Simulation summary

Crystal, Space group, Method, Remark, Energy relative to the R-3c structure [meV/atom]
O3 Te1, No. 182, PBEsol+D3(BJ), doubtful: it includes the strain energy of another functional's geometry, 39.40